Simulation summary

We ran r²SCAN+U on FeSO4·2H2O (space group Pccn) and found that its mean Bader basin volume (Fe) is 9.6 Å³, its mean Bader basin volume (H) is 2.0 Å³, its mean Bader basin volume (S) is 3.4 Å³ and its mean Bader basin volume (O) is 15.1 Å³. We ran r²SCAN+U on Cu3YO4 (space group Pm-3n) and found that its states at the Fermi level per eV per atom of its element (Y 4d) is 0.011, its states at the Fermi level per eV per atom of its element (Cu 3d) is 0.37 and its states at the Fermi level per eV per atom of its element (O 2p) is 0.12.